{"compound": "wurtzite GaN", "space_group": "P63mc", "system": "Sc on Ga's site next to Zn on Ga's site, charge -1", "method": "r2SCAN meta-GGA", "remark": "such values missed their lab check, which had only other elements", "Ga 2p binding energy shift relative to defect-free bulk in the initial-state approximation (single atom 2.8 Å from the defect centre) [eV]": -0.50, "initial-state Ga 2p core-level binding-energy shift relative to the perfect crystal, averaged over 2 atoms 3.5 Å from the defect center [eV]": -0.47, "Ga 2p binding energy shift relative to defect-free bulk in the initial-state approximation (single atom 4.0 Å from the defect centre) [eV]": -0.47, "initial-state Ga 2p core-level binding-energy shift relative to the perfect crystal, averaged over 2 atoms 4.2 Å from the defect center [eV]": -0.46, "initial-state Ga 2p core-level binding-energy shift relative to the perfect crystal, averaged over 2 atoms 4.6 Å from the defect center [eV]": -0.46}
{"compound": "zinc blende GaAs", "space_group": "F4̄3m", "system": "Be-vacancy pair (BeGa–VAs), q = +2", "method": "r2SCAN meta-GGA", "remark": "such values missed their lab check, which had only other elements; one k-point can split like atoms by about 0.3 eV", "initial-state Ga 2p core-level binding-energy shift relative to the perfect crystal, averaged over 3 atoms 3.8 Å from the defect center [eV]": 1.07, "initial-state Ga 2p core-level binding-energy shift relative to the perfect crystal, averaged over 6 atoms 4.1 Å from the defect center [eV]": 0.39, "initial-state Ga 2p core-level binding-energy shift relative to the perfect crystal, averaged over 3 atoms 4.8 Å from the defect center [eV]": 0.27}
{"compound": "monoclinic Ga₂O₃", "system": "Al-Ti pair (AlGa–TiGa), q = +1, 6-fold coordinated Ga site, host Ga–O bond lengths 1.94–2.07 Å", "method": "r2SCAN meta-GGA", "remark": "such values missed their lab check, which had only other elements", "Ga 2p binding energy shift relative to defect-free bulk in the initial-state approximation (single atom 4.6 Å from the defect centre) [eV]": 0.51}